Calculated properties

r2SCAN meta-GGA predicts that the S-doped (10-12)[1-210] symmetric tilt GB in hcp Ru (solute at the most compressed Ru site of the GB, 1 atom per 0.69 nm²) (remark: this method missed its lab check) has a dopant or impurity segregation energy, bulk Ru substitutional site as zero (negative if trapped) of -1.46 eV.